DFT results

Within DFT-r2SCAN, Ba3Lu2O7 (I4/mmm) (remark: the magnetic order is undecided) is found to have a largest site-resolved magnetic moment of 0.30 Bohr magnetons, a μ_0M of 0.12 T, an absolute DOS spin polarization at E_F of 90 % and an energetic preference for ferromagnetism over the lowest-lying alternative ordering of 3 meV per magnetic atom.